Formula & Symmetry & Case & Theory & Result \\
\hline
rock-salt SSc & Fm$\bar{3}$m, No. 225 & point defect Se$_{\mathrm{S}}$, 12.5% Se doping & r2SCAN & a-axis length 5.246 Å; ⟨d⟩ from the doped site to its 6 NNs 2.761 Å; volume change per atom 2.167 % \\
WC-type TeZr & - & point defect I$_{\mathrm{Te}}$, substitution level 1/18 & r2SCAN & a-axis length 3.809 Å; length of lattice vector c 3.868 Å; ⟨d⟩ from the doped site to its 6 NNs 2.959 Å; volume change per atom 0.169 % \\
Sc4Te4Se & C2/m & - & r2SCAN & a-axis length 13.56 Å; lattice constant b 4.055 Å; length of lattice vector c 10.02 Å; mass density 5.360 g/cc; avg. NN distance r$_{NN}$ 2.827 Å; angle β between the conventional lattice vectors a and c 120.1 degrees \\
hexagonal CoIn & P6/mmm, No. 191 & point defect Ga$_{\mathrm{In}}$ (site 2 of 2), substitution level 1/18 & PBEsol & a-axis length 5.165 Å; length of lattice vector c 4.301 Å; ⟨d⟩ from the doped site to its 6 NNs 2.539 Å; volume change per atom -1.070 % \\